amorphous indium gallium zinc oxide with an atomic ratio of In:Ga:Zn = 3:1:2, Ga atom (with a share of the trapped electrons; neighbours O at 1.87, 1.97 and 2.01 Å; nearest metal Zn at 2.47 Å; 4.79 Å from the defect) at interstitial H (charge -1; as a hydroxyl; nearest metals Ga at 2.3 Å, Zn at 2.6 Å, In at 2.7 Å, Ga at 2.8 Å and In at 2.8 Å) / DFT (r2SCAN) (remark: not checked against measurements; a learned potential made the glass; it may ionize in a larger cell; metals trap two of the electrons, and in HSE06 such forms are almost never as stable as charge +1; without the cell's charged background, about 0.2 eV higher per unit of positive charge; with the core hole its sign may differ) / initial-state Ga 1s binding-energy shift (relative to its element's mean in the defect-free film) -0.35 eV / initial-state Ga 1s binding-energy shift (relative to the same atom without the defect) -0.42 eV
dissociation of adsorbed SiH3Cl into adsorbed SiH3 and adsorbed Cl on the Si-terminated (011) surface of IrSi (b < a < c setting) precovered with 7.6 Si per nm², in-plane cell area 1.57 nm² / RPBE//rev-vdW-DF2 / energy of the transition state relative to the gas-phase reactant 0.91 eV
amorphous SiO2 with 4.1 OH per nm², band of the O-H stretch of hydrogen-bonded OH bonded to Hf and Si (one mode per cell) at the reacting site before the step O-H* + O-HfBr3* → (O)2HfBr2* + HBr (earlier: HfBr4 binds at O-H and loses Br as HBr), 1.5 nm² cell / DFT (PBEsol) (remark: not checked against measurements; one small patch, and a learned potential made the glass; rough, from few k-points) / infrared intensity (per cell, summed over both in-plane directions) 2100 km/mol
Si3H8* + Cl* → SiH3SiH2SiH2* + HCl* at the Si-terminated (111) facet of NiSi2 with 8.7 Cl per nm² already preadsorbed, in-plane cell area 1.15 nm² / r²SCAN+rVV10//rev-vdW-DF2 (remark: the same calculation in rev-vdW-DF2 missed its lab check on clean surfaces' barriers; the barrier may be too high, as the path starts above the reactants' lowest state; the surface itself rearranges; the layer rearranges into a higher form than its reference, and a lower one may exist; only an estimate, as no saddle converged) / energy of the transition state less that on the clean surface, both relative to the gas 2.62 eV
the gas-phase ion-pair formation e⁻ + MnCp(CO)(SMe2) → MnCp(SMe2)⁻ (as loosely held pieces) + CO⁺ + e⁻ / B2GP-PLYP-D3(BJ)//ωB97X-D3(BJ) (remark: not checked against measurements; spin-contaminated) / thermochemical threshold energy at 0 K 14.17 eV
InGaZnO4 in non-crystalline form, reaction Ga-O + HCl → Ga-Cl + H-O of one molecule with one Ga-O bond, at a typical 1.87 Å Ga–O bond (attacked Ga with CN = 5 to O, leaving O bound to 1 Ga + 2 Zn + 1 In, angles 103°, 106° and 131° to the bond) / r²SCAN+rVV10 (remark: this method missed its lab check on reaction energies; a learned potential made the glass; other bonds change too; the search is unsure in glasses with a metal; the molecule falls apart with no barrier; the attacked bond doesn't fully break) / free energy of reaction (each gas at 1 bar, 25 °C) 2.11 eV / free energy of reaction (each gas at 1 bar, 400 °C) 2.72 eV / free energy of reaction (each gas at 1 bar, 900 °C) 3.51 eV
elementary step CH2CHCH* + * → CHCHCH* + H* on NiAl(100) with Al termination / harmonic transition-state theory on rev-vdW-DF2 (remark: this method missed its lab check on barriers) / log10 of the forward rate constant in s⁻¹ (200 °C) 5.4 / log10 of the forward rate constant in s⁻¹ (300 °C) 6.9 / log10 of the forward rate constant in s⁻¹ (400 °C) 7.9 / log10 of the backward rate constant in s⁻¹ (300 °C, per site at unit coverages) 0.0
HfZrO4 (Pc), Ga on Hf's site next to N on O's site, polar orthorhombic phase, Hf and Zr in alternate (001) planes, charge +3, spin 1/2, on the O site with 1 Hf and 2 Zr at a mean 2.11 Å, about C1 symmetry, nucleus: Hf with 7 O at 2.09 to 2.27 Å, 2.98 Å from the atom with the most spin / r²SCAN on HSE06 geometries (remark: the isotropic part lacks core polarization) / isotropic ¹⁷⁷Hf hyperfine coupling a 22.1 MHz / axial ¹⁷⁷Hf hyperfine coupling b (A∥ = a + 2b) 1.89 MHz